We ran ωB97M-V//ωB97X-D3(BJ) on gaseous Mo(NtBu)(NMe2) (name: (tert-butylimido)(dimethylamido)molybdenum) and found that its Mo 5s contribution to the hole orbital after ionisation without geometry relaxation is 46 %, its Mo 4d contribution to the hole orbital after ionisation without geometry relaxation is 41 %, its N 2p contribution to the hole orbital after ionisation without geometry relaxation is 5 % and its root-mean-square radius of the orbital emptied on vertical ionisation is 1.7 Å.

We ran ωB97M-V//ωB97X-D3(BJ) on gaseous MoMe(CO) (name: carbonyl(methyl)molybdenum) and found that its Mo 5s contribution to the hole orbital after ionisation without geometry relaxation is 43 %, its Mo 4d contribution to the hole orbital after ionisation without geometry relaxation is 32 %, its C 2p contribution to the hole orbital after ionisation without geometry relaxation is 20 % and its root-mean-square radius of the orbital emptied on vertical ionisation is 1.7 Å.

When gaseous MoOF (name: fluorooxomolybdenum) is calculated with ωB97M-V//ωB97X-D3(BJ), the Mo 5s contribution to the hole orbital after ionisation without geometry relaxation is 48 %, the Mo 4d contribution to the hole orbital after ionisation without geometry relaxation is 28 %, the O 2p contribution to the hole orbital after ionisation without geometry relaxation is 13 %, the fraction of the vertically ionized orbital outside the occupied free-atom shells is 9 % and the root-mean-square radius of the orbital emptied on vertical ionisation is 1.6 Å.

We ran ωB97M-V//ωB97X-D3(BJ) on gaseous MoCl(NMe2) (name: chloro(dimethylamido)molybdenum) and found that its Mo 5s contribution to the hole orbital after ionisation without geometry relaxation is 40 %, its Mo 4d contribution to the hole orbital after ionisation without geometry relaxation is 40 %, its N 2p contribution to the hole orbital after ionisation without geometry relaxation is 10 %, its fraction of the vertically ionized orbital outside the occupied free-atom shells is 6 % and its root-mean-square radius of the orbital emptied on vertical ionisation is 1.7 Å.